Computed values

We ran r2SCAN+U on CuCrO2 in R-3m, No. 166 and found that its density is 5.60 g/cc and its signed distance to the hull of all other phases (positive above) is -59 meV per atom. When Ba2Si5N8 in Pmn21 is calculated with r2SCAN meta-GGA, the density is 4.63 g/cc, the signed distance to the hull of all other phases (positive above) is -18 meV per atom and the E_coh is 5.75 eV per atom. We ran r2SCAN meta-GGA on Mg2ZrCu in P4/nmm, No. 129 and found that its density is 4.31 g/cc, its signed distance to the hull of all other phases (positive above) is 18 meV per atom, its E_coh is 3.33 eV per atom and its N(EF) is 0.37 per eV per atom. We ran r2SCAN meta-GGA on ScTa(AsO4)2(SO4) in Cc, No. 9 and found that its density is 3.76 g/cc, its signed distance to the hull of all other phases (positive above) is 33 meV per atom and its E_coh is 5.31 eV per atom. When K16Na16(TeSeO2)(TeO3)15 in P1, No. 1 is calculated with r2SCAN meta-GGA, the density is 3.49 g/cc, the signed distance to the hull of all other phases (positive above) is 43 meV per atom and the E_coh is 3.69 eV per atom. We ran r2SCAN meta-GGA on BaGe4O9 in P321, No. 150 and found that its density is 5.10 g/cc and its E_coh is 5.18 eV per atom. Experiment gives BaGe4O9 (hexagonal) a density of 5.09 g/cm³. We ran r2SCAN meta-GGA on RuRh2 in I4/mmm, No. 139 and found that its density is 12.44 g/cc, its signed distance to the hull of all other phases (positive above) is 10 meV per atom, its E_coh is 5.70 eV per atom and its N(EF) is 0.93 per eV per atom. We ran r2SCAN+rVV10 on ordered CsSe0.5S0.5 in P21/c, No. 14 and found that its density is 3.97 g/cc, its signed distance to the hull of all other phases (positive above) is 39 meV per atom and its E_coh is 2.96 eV per atom. We ran r2SCAN+rVV10 on ZnInGaO4 in R3m and found that its density is 6.45 g/cc, its signed distance to the hull of all other phases (positive above) is 24 meV per atom and its E_coh is 4.61 eV per atom. Measurements on ZnInGaO4 (amorphous) find a density of 5.9 g/cm³ (film, X-ray reflectivity). We ran r2SCAN meta-GGA on Nb15CdB16 in Cmm2, No. 35 and found that its density is 7.58 g/cc, its signed distance to the hull of all other phases (positive above) is 105 meV per atom, its E_coh is 6.86 eV per atom and its N(EF) is 0.27 per eV per atom. When Ba3InN in Pm-3m, No. 221 is calculated with r2SCAN meta-GGA, the density is 5.12 g/cc, the signed distance to the hull of all other phases (positive above) is 85 meV per atom, the E_coh is 3.17 eV per atom and the N(EF) is 0.68 per eV per atom. We ran r2SCAN+rVV10 on GeB31N32 in Imm2, No. 44 and found that its density is 2.49 g/cc, its signed distance to the hull of all other phases (positive above) is 83 meV per atom, its E_coh is 6.80 eV per atom and its N(EF) is 0.04 per eV per atom.